Computed values

Q: What does rev-vdW-DF2 give for TiSnSe3 [Pnma]?
A: The theoretical density is 5.50 g cm⁻³ and the D(E_F) is 0.043 per eV per atom.

Q: What does r2SCAN give for In2MgSrO5 [P-6m2]?
A: The theoretical density is 5.97 g cm⁻³, the formation energy ΔE_cp relative to the most competing phases is 195 meV/atom and the E_coh is 4.71 eV per atom.

Q: What does r²SCAN+rVV10 give for Mo2RhTe4 [P-1]?
A: The theoretical density is 7.58 g cm⁻³, the formation energy ΔE_cp relative to the most competing phases is 24 meV/atom, the E_coh is 4.30 eV per atom and the D(E_F) is 0.14 per eV per atom.

Task: estimate the r2SCAN result for Mg3Sr2S5 [I4/mmm].
Answer: theoretical density 2.85 g cm⁻³, formation energy ΔE_cp relative to the most competing phases 267 meV/atom and E_coh 4.07 eV per atom

Q: What does r2SCAN give for Al3O3N [R-3m]?
A: The theoretical density is 3.74 g cm⁻³, the formation energy ΔE_cp relative to the most competing phases is 57 meV/atom and the E_coh is 6.21 eV per atom.
Measurements on Al3O3N (cubic, Fd-3m) find a density of 3.78 g/cm³ (calculated from lattice parameter).

Q: What does r2SCAN give for ZnSiO2 [R-3m]?
A: The theoretical density is 4.17 g cm⁻³, the formation energy ΔE_cp relative to the most competing phases is 297 meV/atom, the E_coh is 4.92 eV per atom and the D(E_F) is 0.06 per eV per atom.

Q: What does r²SCAN+rVV10 give for BiGe4Te5 [Immm]?
A: The theoretical density is 6.83 g cm⁻³, the formation energy ΔE_cp relative to the most competing phases is 122 meV/atom, the E_coh is 3.11 eV per atom and the D(E_F) is 0.36 per eV per atom.

Task: estimate the r2SCAN result for SnSr4O5 [Cm].
Answer: theoretical density 5.29 g cm⁻³, formation energy ΔE_cp relative to the most competing phases 52 meV/atom and E_coh 5.12 eV per atom

Q: What does r2SCAN give for Ta3GaN6 [P4/nmm]?
A: The theoretical density is 7.47 g cm⁻³, the formation energy ΔE_cp relative to the most competing phases is 215 meV/atom and the E_coh is 6.48 eV per atom.

Q: What does r2SCAN give for ScGeO5B [P2_1/c]?
A: The theoretical density is 4.46 g cm⁻³ and the formation energy ΔE_cp relative to the most competing phases is 29 meV/atom.

Q: What does r2SCAN give for Sn3Mg10B7 [P-3]?
A: The theoretical density is 3.06 g cm⁻³, the E_coh is 3.49 eV per atom and the D(E_F) is 0.18 per eV per atom.

Task: estimate the r2SCAN result for Ca4SrSi2 [Pmc2_1].
Answer: theoretical density 2.30 g cm⁻³, formation energy ΔE_cp relative to the most competing phases 36 meV/atom, E_coh 3.21 eV per atom and D(E_F) 0.10 per eV per atom

Q: What does r²SCAN+rVV10 give for SnZnCdSb2Se [P3m1]?
A: The theoretical density is 5.67 g cm⁻³, the formation energy ΔE_cp relative to the most competing phases is 57 meV/atom, the E_coh is 2.72 eV per atom and the D(E_F) is 0.09 per eV per atom.

Q: What does r²SCAN+rVV10 give for AlTaWO7 [C2/m]?
A: The theoretical density is 7.85 g cm⁻³, the formation energy ΔE_cp relative to the most competing phases is 15 meV/atom and the E_coh is 6.92 eV per atom.

Q: What does r2SCAN give for GaWSi [Fdd2]?
A: The theoretical density is 10.94 g cm⁻³, the formation energy ΔE_cp relative to the most competing phases is 118 meV/atom, the E_coh is 5.24 eV per atom and the D(E_F) is 0.40 per eV per atom.

Task: estimate the PBEsol result for Mo7Nb5Ba9O36 [C2].
Answer: theoretical density 6.43 g cm⁻³ and D(E_F) 0.28 per eV per atom